Compound  Symmetry  System  Method  Eg (PBE-1/2 on Cl 3p and O 2p) [eV]
lutetium oxide chloride  R-3m  shells: Cl 3p O 2p  PBE-1/2 on Cl 3p and O 2p  6.23